Relaxed structures from a DFT study of Ca on Al's site next to Y on Al's site in Al2O3 (R-3c)

They can include metastable forms and reference structures, such as a clean host or a free molecule. Learned potentials proposed many of the starting structures, and made any amorphous part.

A periodic cell (Al74CaO114Y, net moment 1 μB), relaxed in HSE06:
190
Lattice="4.7529 10.9763 -4.3267 7.1293 -9.6043 -4.3267 -11.8822 -1.372 -4.3267" pbc="T T T"
O -0.73 -1.482 -11.894
O 1.647 0.119 -11.913
O -0.91 1.377 -11.92
Al -0.002 0.003 -11.063
Al 0.01 -2.742 -10.573
Al -2.366 1.376 -10.572
Al 2.369 1.376 -10.581
O 0.728 -1.264 -9.752
O -1.457 -0.015 -9.756
O 3.301 0.004 -9.755
O 0.721 1.255 -9.753
O 3.124 2.852 -9.764
O -1.649 -5.368 -9.722
O -3.837 -4.092 -9.712
O 0.907 -4.117 -9.726
O -1.639 -2.853 -9.732
O 3.102 -2.85 -9.736
O -4.014 -1.254 -9.745
O 5.472 -1.249 -9.738
O -4.012 1.262 -9.733
O 5.482 1.262 -9.745
O -1.642 2.858 -9.735
O -3.825 4.111 -9.729
O 0.926 4.101 -9.741
O -1.656 5.384 -9.741
Al -4.766 -5.466 -8.877
Al -0.009 -5.494 -8.89
Al -2.371 -1.378 -8.896
Al 2.375 -1.365 -8.928
Al 7.128 -1.322 -8.894
Al -4.739 2.742 -8.887
Al 0.001 2.737 -8.851
Al 4.761 2.744 -8.901
Al -2.375 6.859 -8.891
Al -4.752 -8.213 -8.407
Al -2.379 -4.127 -8.408
Al 2.34 -4.118 -8.415
Al -4.731 0.001 -8.41
Al -0.004 -0.013 -8.43
Al 4.763 -0.007 -8.434
Al 9.514 0.013 -8.41
Al -2.359 4.125 -8.408
Al 2.388 4.106 -8.427
Al -4.768 8.225 -8.399
O -0.928 -9.604 -7.591
O -3.103 -8.345 -7.594
O -0.736 -6.766 -7.59
O -5.489 -6.749 -7.564
O -3.304 -5.49 -7.565
O 1.442 -5.498 -7.569
O -0.735 -4.251 -7.571
O -5.491 -4.239 -7.569
O 3.99 -4.21 -7.563
O 1.623 -2.657 -7.582
O -3.077 -2.647 -7.566
O 6.395 -2.602 -7.561
O -5.56 -1.44 -7.584
O -0.915 -1.387 -7.575
O 3.835 -1.384 -7.585
O 8.584 -1.331 -7.558
O 1.67 -0.152 -7.63
O -3.098 -0.13 -7.576
O 6.402 -0.098 -7.578
O -0.777 1.439 -7.622
O -5.434 1.502 -7.567
O 4.064 1.474 -7.596
O 8.787 1.496 -7.576
O 1.521 2.687 -7.647
O 6.216 2.745 -7.569
O -3.296 2.755 -7.577
O -5.476 4.007 -7.561
O 4.044 4.011 -7.596
O 8.788 4.006 -7.569
O -0.716 4.058 -7.602
O -7.84 5.608 -7.56
O -3.106 5.605 -7.568
O 1.657 5.607 -7.588
O -0.934 6.88 -7.579
O -3.111 8.131 -7.583
O -7.496 -0.134 -7.525
O -5.666 6.854 -7.549
Al 2.45 1.341 -6.79
Al -2.415 1.357 -6.758
Al 0.004 5.538 -6.752
Al -7.127 -6.863 -6.72
Al -2.381 -6.866 -6.735
Al 2.361 -6.858 -6.71
Al -4.713 -2.782 -6.726
Al -0.029 -2.782 -6.728
Al 4.752 -2.74 -6.724
Al 9.522 -2.681 -6.713
Al -7.061 1.401 -6.708
Al 7.138 1.38 -6.731
Al -4.752 5.489 -6.725
Al 4.755 5.483 -6.727
Al -2.378 9.611 -6.741
Al 2.324 -1.455 -6.308
Al -2.369 -1.38 -6.25
Al 7.136 -1.361 -6.251
Al -9.554 2.811 -6.261
Al -2.379 6.866 -6.25
Al 2.372 -9.585 -6.244
Al -4.757 -5.511 -6.24
Al -0.007 -5.511 -6.25
Al 4.719 -5.476 -6.242
Al -7.073 -1.367 -6.215
Al -4.733 2.747 -6.241
Al 4.75 2.758 -6.249
Al 7.13 6.828 -6.242
Al 2.37 6.875 -6.244
Y 0.077 2.671 -5.893
O 3.207 0.014 -5.566
O -8.784 -1.47 -5.453
O 1.152 0.922 -5.451
O -8.618 1.355 -5.494
O 3.075 2.698 -5.497
O 3.105 -8.117 -5.393
O 0.924 -6.869 -5.411
O 5.667 -6.853 -5.42
O -1.652 -5.611 -5.418
O 3.094 -5.6 -5.391
O 7.829 -5.574 -5.376
O 0.718 -4.054 -5.399
O -8.774 -4.017 -5.406
O -4.031 -4.021 -5.41
O 5.47 -3.999 -5.412
O -1.469 -2.774 -5.417
O 3.284 -2.758 -5.41
O -6.199 -2.749 -5.404
O 0.714 -1.597 -5.413
O -4.008 -1.499 -5.393
O 5.478 -1.481 -5.409
O -1.627 0.121 -5.42
O -3.883 1.323 -5.416
O 5.693 1.37 -5.419
O -6.4 2.631 -5.407
O -1.926 2.649 -5.376
O -4.062 4.249 -5.396
O 5.489 4.226 -5.4
O 0.853 4.52 -5.389
O -1.459 5.502 -5.408
O 3.339 5.534 -5.405
O 5.497 6.745 -5.393
O 0.711 6.862 -5.428
O 3.098 8.352 -5.395
O 0.925 9.639 -5.406
O -6.385 0.112 -5.343
Al 4.753 -8.228 -4.562
Al -2.386 -4.133 -4.566
Al 2.365 -4.133 -4.554
Al -9.506 0.003 -4.572
Al 2.438 4.195 -4.563
Al -0.009 -0.165 -4.52
Al -4.75 -0.021 -4.548
Al 4.874 -0.007 -4.501
Al -2.437 4.176 -4.536
Al 4.743 8.212 -4.544
Al 2.381 -6.869 -4.074
Al -0.01 -2.804 -4.078
Al -4.75 -2.743 -4.087
Al 4.738 -2.75 -4.082
Al -7.114 1.362 -4.076
Al -2.425 1.385 -4.086
Al 4.778 5.499 -4.083
Al 0.034 5.569 -4.074
Ca 2.407 1.375 -3.668
O -0.684 1.309 -3.356
O -0.823 -1.327 -3.26
O 4.02 -1.248 -3.256
O 1.453 3.159 -3.285
O 3.834 4.111 -3.256
O -0.96 4.153 -3.28
O 1.653 -5.403 -3.229
O -0.927 -4.134 -3.239
O 3.832 -4.123 -3.241
O -3.115 -2.864 -3.248
O 1.642 -2.923 -3.23
O -5.474 -1.264 -3.236
O 1.291 -0.303 -3.17
O -3.302 0.009 -3.238
O -5.48 1.264 -3.221
O -3.133 2.866 -3.201
O 1.677 5.511 -3.219
Al 2.378 -1.46 -2.372
Al -2.414 -1.384 -2.4
Al -0.063 2.797 -2.383
Al 0.003 -0.069 -1.89
O 0.745 1.485 -1.151
O -1.643 -0.096 -1.096
O 0.915 -1.413 -1.011

A periodic cell (Al74CaO114Y, charge -1), relaxed in HSE06:
190
Lattice="4.7529 10.9763 -4.3267 7.1293 -9.6043 -4.3267 -11.8822 -1.372 -4.3267" pbc="T T T"
O -0.732 -1.48 -11.89
O 1.644 0.118 -11.91
O -0.913 1.377 -11.916
Al -0.001 0.004 -11.055
Al 0.012 -2.736 -10.568
Al -2.365 1.377 -10.571
Al 2.37 1.374 -10.578
O -1.457 -0.015 -9.759
O 3.298 0.003 -9.753
O 0.72 1.255 -9.753
O 3.123 2.856 -9.77
O -1.662 5.392 -9.75
O -1.646 -5.367 -9.719
O -3.828 -4.096 -9.711
O 0.906 -4.113 -9.724
O 3.098 -2.856 -9.743
O -1.638 -2.849 -9.729
O -4.011 -1.255 -9.748
O 0.732 -1.262 -9.743
O 5.473 -1.248 -9.745
O -4.007 1.266 -9.735
O 5.479 1.262 -9.744
O -1.643 2.866 -9.743
O -3.828 4.113 -9.732
O 0.927 4.104 -9.746
Al -4.762 -5.469 -8.88
Al -0.006 -5.492 -8.888
Al -2.372 -1.37 -8.894
Al 2.382 -1.373 -8.899
Al 7.121 -1.319 -8.893
Al -4.742 2.739 -8.89
Al 0.004 2.738 -8.855
Al 4.754 2.741 -8.897
Al -2.38 6.866 -8.896
Al -4.751 -8.218 -8.41
Al -2.373 -4.124 -8.404
Al 2.342 -4.109 -8.409
Al -4.756 -0.011 -8.413
Al 0.005 -0.004 -8.413
Al 4.748 -0.004 -8.418
Al 9.512 0.015 -8.409
Al -2.365 4.129 -8.417
Al 2.385 4.097 -8.42
Al -4.77 8.23 -8.404
O 1.52 2.685 -7.651
O -0.931 -9.606 -7.587
O -3.104 -8.345 -7.59
O -5.486 -6.751 -7.565
O -0.735 -6.759 -7.587
O -3.299 -5.489 -7.565
O 1.442 -5.494 -7.568
O -5.485 -4.245 -7.569
O -0.728 -4.239 -7.567
O 3.996 -4.217 -7.564
O -3.08 -2.647 -7.565
O 1.642 -2.649 -7.57
O 6.403 -2.607 -7.568
O -5.58 -1.445 -7.595
O -0.916 -1.379 -7.57
O 3.849 -1.411 -7.62
O 8.587 -1.332 -7.557
O 1.678 -0.153 -7.618
O -3.113 -0.133 -7.58
O 6.4 -0.099 -7.578
O -0.806 1.449 -7.646
O -5.441 1.504 -7.572
O 4.053 1.488 -7.596
O 8.784 1.498 -7.577
O 6.217 2.749 -7.574
O -3.302 2.758 -7.579
O -5.477 4.012 -7.562
O 4.046 4.023 -7.602
O 8.785 4.009 -7.573
O -0.719 4.087 -7.628
O -7.839 5.612 -7.558
O -3.109 5.607 -7.572
O 1.66 5.613 -7.589
O -0.937 6.887 -7.583
O -3.115 8.13 -7.583
O -7.518 -0.129 -7.534
O -5.668 6.858 -7.549
Al -2.428 1.35 -6.757
Al 0.008 5.557 -6.755
Al -7.127 -6.861 -6.726
Al -2.38 -6.866 -6.732
Al 2.355 -6.857 -6.71
Al -4.724 -2.777 -6.734
Al -0.001 -2.762 -6.724
Al 4.757 -2.737 -6.729
Al 9.525 -2.684 -6.709
Al 2.439 1.303 -6.702
Al -7.075 1.391 -6.714
Al 7.136 1.383 -6.729
Al -4.753 5.492 -6.722
Al 4.755 5.488 -6.728
Al -2.382 9.609 -6.734
Al -7.079 -1.371 -6.256
Al 2.386 -1.384 -6.253
Al -9.549 2.802 -6.258
Al 4.743 2.756 -6.259
Al -2.383 6.868 -6.252
Al 2.365 -9.585 -6.245
Al -4.757 -5.507 -6.242
Al -0.008 -5.502 -6.248
Al 4.721 -5.481 -6.241
Al -2.375 -1.384 -6.249
Al 7.141 -1.365 -6.248
Al -4.742 2.747 -6.243
Al 7.131 6.834 -6.245
Al 2.373 6.879 -6.244
Y 0.04 2.726 -5.931
O 3.266 0.028 -5.527
O 1.003 0.993 -5.492
O -8.611 1.364 -5.47
O 3.075 2.729 -5.506
O 3.102 -8.116 -5.395
O 0.921 -6.866 -5.412
O 5.666 -6.852 -5.416
O -1.652 -5.608 -5.417
O 3.092 -5.598 -5.391
O 7.832 -5.575 -5.375
O -8.781 -4.016 -5.404
O -4.03 -4.019 -5.411
O 0.721 -4.048 -5.397
O 5.478 -4.013 -5.415
O -1.466 -2.77 -5.418
O 3.3 -2.761 -5.407
O -6.203 -2.748 -5.409
O 0.724 -1.584 -5.407
O -8.786 -1.474 -5.449
O -4.018 -1.5 -5.396
O 5.509 -1.511 -5.408
O -6.395 0.108 -5.35
O -1.667 0.114 -5.416
O -3.904 1.323 -5.418
O 5.708 1.383 -5.426
O -6.404 2.633 -5.408
O -1.952 2.641 -5.37
O -4.068 4.249 -5.395
O 5.489 4.229 -5.404
O 0.868 4.543 -5.383
O -1.458 5.496 -5.414
O 3.341 5.541 -5.402
O 5.498 6.75 -5.393
O 0.71 6.873 -5.434
O 3.096 8.354 -5.394
O 0.92 9.64 -5.405
Al 4.751 -8.226 -4.562
Al -2.382 -4.13 -4.567
Al 2.369 -4.124 -4.557
Al -0.018 -0.129 -4.55
Al -9.507 0 -4.578
Al -4.765 -0.022 -4.552
Al 4.809 -0.011 -4.587
Al 2.44 4.193 -4.555
Al -2.444 4.172 -4.534
Al 4.743 8.218 -4.543
Al 2.378 -6.864 -4.077
Al -0.009 -2.782 -4.079
Al -4.755 -2.739 -4.094
Al 4.746 -2.744 -4.086
Al -7.125 1.362 -4.083
Al -2.434 1.379 -4.083
Al 4.778 5.503 -4.084
Al 0.039 5.567 -4.074
Ca 2.399 1.332 -3.807
O -3.119 -2.86 -3.251
O -0.832 -1.318 -3.265
O -0.717 1.298 -3.317
O 1.481 3.137 -3.268
O -0.952 4.143 -3.289
O 3.839 4.121 -3.25
O 1.653 -5.398 -3.23
O -0.925 -4.124 -3.239
O 3.834 -4.123 -3.244
O 1.642 -2.918 -3.229
O -5.481 -1.264 -3.238
O 4.02 -1.263 -3.245
O 1.278 -0.293 -3.169
O -3.317 0.008 -3.236
O -5.491 1.266 -3.222
O -3.14 2.865 -3.197
O 1.679 5.508 -3.212
Al -2.418 -1.38 -2.402
Al 2.374 -1.447 -2.377
Al -0.051 2.786 -2.388
Al -0.01 -0.058 -1.905
O -1.651 -0.099 -1.09
O 0.736 1.486 -1.135
O 0.907 -1.407 -1.013

A periodic cell (Al74CaO114Y, net moment 1 μB), relaxed in DD-r2SCAN (32.2% exact exchange):
190
Lattice="4.7188 10.8976 -4.2966 7.0782 -9.5354 -4.2966 -11.797 -1.3622 -4.2966" pbc="T T T"
O -0.725 -1.469 -11.814
O 1.634 0.119 -11.833
O -0.902 1.368 -11.84
Al -0.002 0.005 -10.987
Al 0.01 -2.721 -10.503
Al -2.347 1.368 -10.501
Al 2.35 1.368 -10.51
O -1.637 -5.33 -9.658
O 0.899 -4.086 -9.662
O -1.626 -2.831 -9.667
O 3.08 -2.828 -9.67
O 0.723 -1.254 -9.687
O -3.981 -1.245 -9.679
O 5.431 -1.239 -9.67
O -1.446 -0.013 -9.69
O 3.275 0.005 -9.689
O 0.716 1.248 -9.684
O -3.981 1.255 -9.668
O 5.44 1.255 -9.677
O -1.63 2.839 -9.669
O 3.1 2.831 -9.697
O -3.799 4.083 -9.664
O 0.918 4.072 -9.675
O -1.645 5.348 -9.676
O -3.809 -4.062 -9.646
Al 2.356 -1.354 -8.871
Al -0.01 -5.455 -8.831
Al -4.731 -5.426 -8.817
Al -2.352 -1.367 -8.835
Al 7.076 -1.309 -8.834
Al -4.706 2.725 -8.827
Al -0.001 2.72 -8.782
Al 4.723 2.725 -8.837
Al -2.358 6.811 -8.83
Al -4.72 -8.153 -8.352
Al -2.362 -4.097 -8.353
Al 2.322 -4.091 -8.362
Al -4.689 0.007 -8.355
Al -0.004 -0.01 -8.372
Al 4.726 -0.004 -8.377
Al 9.445 0.014 -8.356
Al -2.342 4.096 -8.352
Al 2.368 4.079 -8.37
Al -4.735 8.168 -8.344
O 1.66 -0.155 -7.577
O -0.773 1.431 -7.569
O 1.507 2.675 -7.592
O -0.714 4.033 -7.551
O -0.922 -9.534 -7.541
O -3.083 -8.284 -7.545
O -5.451 -6.7 -7.515
O -0.733 -6.718 -7.54
O -3.28 -5.45 -7.515
O 1.431 -5.459 -7.519
O -5.451 -4.207 -7.518
O -0.732 -4.22 -7.521
O 3.959 -4.178 -7.513
O -3.054 -2.628 -7.514
O 1.608 -2.642 -7.536
O 6.349 -2.583 -7.511
O -5.509 -1.427 -7.529
O -0.906 -1.376 -7.524
O 3.807 -1.371 -7.526
O 8.524 -1.319 -7.507
O -7.435 -0.135 -7.478
O -3.073 -0.126 -7.525
O 6.354 -0.096 -7.527
O -5.395 1.492 -7.518
O 4.026 1.46 -7.538
O 8.725 1.486 -7.526
O -3.275 2.737 -7.528
O 6.17 2.724 -7.517
O -5.438 3.98 -7.511
O 4.012 3.983 -7.544
O 8.724 3.979 -7.519
O -7.784 5.569 -7.51
O -3.085 5.567 -7.518
O 1.645 5.571 -7.539
O -5.625 6.807 -7.499
O -0.928 6.833 -7.528
O -3.09 8.075 -7.533
Al -7.076 -6.813 -6.673
Al -2.366 -6.816 -6.688
Al 2.343 -6.808 -6.664
Al -4.675 -2.764 -6.677
Al -0.033 -2.764 -6.683
Al 4.721 -2.721 -6.678
Al 9.455 -2.66 -6.668
Al 2.412 1.338 -6.738
Al -7.01 1.392 -6.664
Al -2.397 1.351 -6.712
Al 7.089 1.371 -6.685
Al 4.72 5.444 -6.682
Al -4.719 5.451 -6.681
Al 0.004 5.498 -6.708
Al -2.362 9.543 -6.694
Al 2.3 -1.46 -6.277
Al 2.354 -9.515 -6.202
Al -4.723 -5.471 -6.199
Al -0.008 -5.472 -6.209
Al 4.683 -5.437 -6.202
Al -7.023 -1.356 -6.169
Al -2.351 -1.366 -6.208
Al 7.088 -1.351 -6.211
Al -4.7 2.728 -6.201
Al 4.716 2.735 -6.207
Al -9.487 2.794 -6.223
Al -2.362 6.818 -6.21
Al 2.353 6.828 -6.204
Al 7.079 6.78 -6.202
Y 0.071 2.653 -5.825
O 3.237 -0.009 -5.544
O -8.559 1.344 -5.464
O 3.056 2.676 -5.456
O 3.082 -8.058 -5.357
O 0.914 -6.82 -5.374
O 5.625 -6.802 -5.384
O -1.64 -5.57 -5.383
O 3.071 -5.559 -5.355
O -8.71 -3.988 -5.371
O -4.001 -3.992 -5.373
O 0.712 -4.026 -5.365
O 5.432 -3.972 -5.377
O -1.459 -2.752 -5.382
O -6.155 -2.729 -5.368
O 3.259 -2.74 -5.375
O 0.712 -1.587 -5.381
O -8.722 -1.456 -5.42
O -3.978 -1.487 -5.356
O 5.446 -1.472 -5.371
O -1.616 0.123 -5.385
O 1.149 0.921 -5.417
O -3.862 1.312 -5.381
O 5.658 1.359 -5.382
O -6.356 2.613 -5.372
O -4.036 4.22 -5.36
O 5.45 4.195 -5.365
O 0.855 4.499 -5.357
O -1.449 5.464 -5.373
O 3.316 5.497 -5.37
O 5.459 6.699 -5.358
O 0.705 6.82 -5.394
O 3.077 8.294 -5.361
O 0.917 9.572 -5.369
O 7.772 -5.532 -5.342
O -6.341 0.111 -5.307
O -1.928 2.633 -5.342
Al 4.719 -8.168 -4.532
Al -2.367 -4.102 -4.536
Al 2.346 -4.105 -4.523
Al 0.005 -0.152 -4.507
Al -9.44 0.005 -4.543
Al -4.717 -0.02 -4.516
Al 4.868 -0.011 -4.457
Al -2.423 4.149 -4.507
Al 2.422 4.168 -4.535
Al 4.709 8.156 -4.516
Al -0.01 -2.778 -4.052
Al -4.716 -2.722 -4.06
Al 4.705 -2.732 -4.057
Al -7.064 1.353 -4.051
Al -2.41 1.374 -4.061
Al 0.035 5.532 -4.052
Al 4.744 5.462 -4.058
Al 2.363 -6.82 -4.048
Ca 2.387 1.37 -3.633
O -0.678 1.306 -3.338
O 1.435 3.145 -3.271
O -0.953 4.124 -3.264
O 1.641 -5.365 -3.209
O -0.919 -4.101 -3.219
O 3.805 -4.093 -3.221
O 1.63 -2.902 -3.21
O -3.092 -2.84 -3.228
O -5.437 -1.255 -3.214
O -0.816 -1.31 -3.244
O 3.995 -1.239 -3.236
O 1.286 -0.308 -3.157
O -3.28 0.011 -3.217
O -5.444 1.256 -3.2
O -3.113 2.845 -3.179
O 3.806 4.082 -3.236
O 1.665 5.477 -3.199
Al 2.362 -1.451 -2.357
Al -2.396 -1.371 -2.387
Al -0.064 2.779 -2.368
Al 0.001 -0.069 -1.89
O 0.741 1.474 -1.153
O -1.631 -0.093 -1.093
O 0.908 -1.401 -1.008

A periodic cell (Al74CaO114Y, charge -1), relaxed in DD-r2SCAN (32.2% exact exchange):
190
Lattice="4.7188 10.8976 -4.2966 7.0782 -9.5354 -4.2966 -11.797 -1.3622 -4.2966" pbc="T T T"
O -0.726 -1.47 -11.81
O 1.633 0.116 -11.831
O -0.905 1.366 -11.836
Al -0.001 0.003 -10.979
Al 0.013 -2.717 -10.498
Al -2.347 1.367 -10.5
Al 2.353 1.363 -10.508
O -1.633 -5.33 -9.655
O 0.898 -4.084 -9.659
O -1.624 -2.829 -9.663
O 3.077 -2.836 -9.678
O 0.728 -1.255 -9.678
O -3.98 -1.247 -9.683
O 5.434 -1.24 -9.679
O -1.446 -0.015 -9.693
O 3.274 0.002 -9.688
O 0.716 1.246 -9.687
O -3.977 1.257 -9.67
O 5.44 1.253 -9.678
O -1.63 2.843 -9.677
O 3.101 2.833 -9.704
O -3.8 4.082 -9.667
O 0.92 4.073 -9.679
O -1.648 5.352 -9.684
O -3.8 -4.067 -9.647
Al -0.006 -5.454 -8.828
Al -4.727 -5.431 -8.82
Al -2.354 -1.361 -8.834
Al 2.365 -1.364 -8.839
Al 7.069 -1.308 -8.833
Al -4.707 2.719 -8.83
Al 0.005 2.717 -8.789
Al 4.72 2.721 -8.836
Al -2.362 6.815 -8.836
Al -4.716 -8.16 -8.356
Al 2.325 -4.081 -8.354
Al -4.72 -0.011 -8.358
Al 0.007 -0.005 -8.357
Al 4.713 -0.005 -8.362
Al 9.444 0.014 -8.354
Al -2.347 4.098 -8.361
Al 2.368 4.067 -8.363
Al -2.355 -4.096 -8.349
Al -4.735 8.17 -8.349
O 3.822 -1.402 -7.569
O 1.667 -0.153 -7.567
O -0.798 1.437 -7.591
O 1.511 2.665 -7.596
O 4.017 3.993 -7.551
O -0.714 4.056 -7.574
O -0.923 -9.537 -7.538
O -3.082 -8.286 -7.541
O -5.446 -6.705 -7.516
O -0.731 -6.713 -7.537
O -3.274 -5.452 -7.515
O 1.433 -5.456 -7.519
O -5.445 -4.216 -7.519
O -0.723 -4.21 -7.517
O 3.968 -4.187 -7.514
O -3.057 -2.63 -7.515
O 1.63 -2.632 -7.52
O 6.357 -2.589 -7.518
O -5.536 -1.437 -7.545
O -0.907 -1.37 -7.52
O 8.526 -1.322 -7.507
O -7.456 -0.128 -7.487
O -3.09 -0.132 -7.53
O 6.354 -0.098 -7.527
O -5.401 1.492 -7.522
O 4.024 1.476 -7.544
O 8.722 1.486 -7.527
O -3.278 2.738 -7.529
O 6.174 2.728 -7.524
O -5.438 3.983 -7.512
O 8.723 3.98 -7.523
O -7.783 5.571 -7.508
O -3.086 5.565 -7.522
O 1.649 5.572 -7.54
O -5.627 6.808 -7.499
O -0.929 6.836 -7.533
O -3.092 8.072 -7.534
Al -7.075 -6.813 -6.68
Al -2.363 -6.818 -6.686
Al 2.338 -6.809 -6.665
Al -4.688 -2.759 -6.688
Al 0 -2.744 -6.679
Al 4.723 -2.718 -6.684
Al 9.457 -2.664 -6.663
Al -2.409 1.34 -6.712
Al 2.422 1.291 -6.655
Al -7.022 1.381 -6.67
Al 7.086 1.373 -6.684
Al 4.722 5.447 -6.683
Al -4.719 5.452 -6.677
Al 0.009 5.516 -6.711
Al -2.365 9.54 -6.689
Al 2.348 -9.517 -6.205
Al -4.722 -5.47 -6.202
Al -0.008 -5.464 -6.208
Al 4.687 -5.443 -6.202
Al -7.025 -1.363 -6.216
Al -2.357 -1.375 -6.209
Al 2.369 -1.375 -6.212
Al 7.09 -1.356 -6.207
Al -4.708 2.727 -6.203
Al 4.71 2.734 -6.217
Al -9.48 2.782 -6.221
Al -2.365 6.818 -6.212
Al 2.356 6.829 -6.204
Al 7.08 6.784 -6.205
Y 0.043 2.705 -5.871
O 3.246 0.025 -5.49
O 1.001 0.975 -5.455
O 3.053 2.709 -5.468
O 3.08 -8.059 -5.36
O 0.913 -6.818 -5.376
O 5.626 -6.804 -5.382
O -1.639 -5.568 -5.383
O 3.071 -5.559 -5.356
O -8.717 -3.989 -5.369
O -4 -3.992 -5.376
O 0.717 -4.022 -5.362
O 5.44 -3.986 -5.381
O -1.456 -2.752 -5.383
O -6.158 -2.729 -5.374
O 3.276 -2.743 -5.372
O 0.719 -1.577 -5.372
O -8.722 -1.463 -5.417
O -3.988 -1.49 -5.361
O 5.471 -1.501 -5.373
O -1.654 0.112 -5.381
O -3.878 1.311 -5.383
O -8.551 1.352 -5.44
O 5.669 1.373 -5.391
O -6.358 2.613 -5.373
O -4.04 4.218 -5.36
O 5.45 4.197 -5.369
O 0.868 4.519 -5.351
O -1.448 5.456 -5.379
O 3.319 5.502 -5.366
O 5.46 6.702 -5.357
O 0.705 6.828 -5.399
O 3.075 8.294 -5.359
O 0.913 9.572 -5.369
O 7.777 -5.536 -5.342
O -6.348 0.105 -5.316
O -1.946 2.622 -5.338
Al 4.777 -0.011 -4.557
Al 4.717 -8.168 -4.532
Al -2.364 -4.101 -4.538
Al 2.352 -4.096 -4.527
Al -0.017 -0.133 -4.521
Al -9.438 -0.001 -4.549
Al -4.731 -0.023 -4.522
Al -2.428 4.142 -4.505
Al 2.425 4.164 -4.526
Al 4.709 8.158 -4.513
Al 2.361 -6.816 -4.051
Al -0.008 -2.764 -4.054
Al -4.72 -2.721 -4.069
Al 4.713 -2.726 -4.062
Al -7.073 1.351 -4.059
Al -2.419 1.368 -4.059
Al 0.04 5.529 -4.05
Al 4.745 5.463 -4.059
Ca 2.383 1.319 -3.771
O -0.71 1.292 -3.303
O 1.463 3.118 -3.257
O -0.944 4.111 -3.273
O 1.642 -5.361 -3.21
O -0.917 -4.095 -3.219
O 3.808 -4.094 -3.223
O 1.631 -2.899 -3.209
O -3.096 -2.84 -3.231
O -5.442 -1.256 -3.218
O -0.828 -1.31 -3.246
O 3.992 -1.255 -3.225
O 1.267 -0.299 -3.151
O -3.293 0.007 -3.216
O -5.452 1.256 -3.202
O -3.118 2.842 -3.177
O 3.812 4.091 -3.231
O 1.667 5.47 -3.192
Al -2.402 -1.371 -2.387
Al 2.358 -1.439 -2.363
Al -0.051 2.765 -2.374
Al -0.01 -0.062 -1.896
O -1.638 -0.097 -1.086
O 0.733 1.473 -1.135
O 0.9 -1.398 -1.008
